According to revPBE, antifluorite Be2C has a computed band gap of 1.15 eV.